{"compound": "Sr2Y", "space_group": "I4/mmm", "system": "on the lattice of Sr2Ca", "method": "rSCAN", "theoretical band gap [eV]": 0.00}
{"compound": "Cd₄HgSeTe₄", "space_group": "R3m, no. 160", "method": "GGA-PBEsol", "formation energy [eV per atom]": -0.36}